| crystal | space group | system | theory | remark | result |
|---|---|---|---|---|---|
| cubic diamond (carbon) | - | substitutional Be next to substitutional O (Be_C–O_C), charge -1, spin 1/2, about Cs symmetry, nucleus: C with 4 C at 1.53 to 1.55 Å, 2.32 Å from the atom with the most spin, mean of 2 alike | r2SCAN on HSE06 geometries | in a test radical the isotropic part was over 25% off the all-electron value | isotropic ¹³C hyperfine coupling a 46.9 MHz; axial ¹³C hyperfine coupling b (A∥ = a + 2b) 4.59 MHz |
| 4H-SiC | P63mc | B on Si's site next to Mg on Si's site, 4H polytype, charge -2, spin 1/2, on the quasi-cubic site of Si and the quasi-cubic site of Si, about C1 symmetry, nucleus: C with 4 Si at 1.87 to 1.90 Å, 2.88 Å from the atom with the most spin | DD-PBE0 on HSE06 geometries | - | isotropic ¹³C hyperfine coupling a 12.0 MHz; axial ¹³C hyperfine coupling b (A∥ = a + 2b) 6.48 MHz; net spin on the atom (in its Voronoi cell) 0.056 electrons |